First-principles data

1. cubic Ir (iridium) in Fm-3m, no. 225, step running along the [1-12] direction on the (110) facet, no reconstruction, monolayer-high: RPBE on rescaled PBEsol geometries (remark: not checked against measurements; not converged with the slab's thickness or the k-mesh; not resolved from the numerical error) prefactor A of the repulsive energy per unit length A/w² between steps a distance w apart 494 meV Å
2. cubic RuAl (ruthenium aluminide) in Pm-3m, no. 221, step running along the [1-11] direction on the (110) facet, no reconstruction, monolayer-high: LDA on rescaled PBEsol geometries (remark: not checked against measurements; not resolved from the numerical error) prefactor A of the repulsive energy per unit length A/w² between steps a distance w apart -22 meV Å
3. cubic Rh (rhodium metal) in Fm-3m, no. 225, step running along the [001] direction on the (110) facet, no reconstruction, monolayer-high: PBEsol (remark: not checked against measurements; not converged with the slab's thickness or the k-mesh; not resolved from the numerical error) prefactor A of the repulsive energy per unit length A/w² between steps a distance w apart 100 meV Å
4. cubic Mo (molybdenum) in Im-3m, no. 229, step running along the [-111] direction on the (211) facet, no reconstruction, monolayer-high: LDA on rescaled PBEsol geometries (remark: not checked against measurements; not resolved from the numerical error) prefactor A of the repulsive energy per unit length A/w² between steps a distance w apart -295 meV Å
5. cubic TiN (titanium nitride) in Fm-3m, no. 225, close-packed ledge of type B (triangular microfacet) on the (111) surface, Ti-terminated,, no reconstruction, monolayer-high: LDA on rescaled PBEsol geometries (remark: not checked against measurements; the unreconstructed terrace may be unstable against steps; not resolved from the numerical error) prefactor A of the repulsive energy per unit length A/w² between steps a distance w apart 1058 meV Å
6. CoSi2 (cobalt disilicide), A-type step on the (111) surface, structure fluorite, unreconstructed, step height 1 layer: PBEsol (remark: not checked against measurements; not resolved from the numerical error) prefactor A of the repulsive energy per unit length A/w² between steps a distance w apart 553 meV Å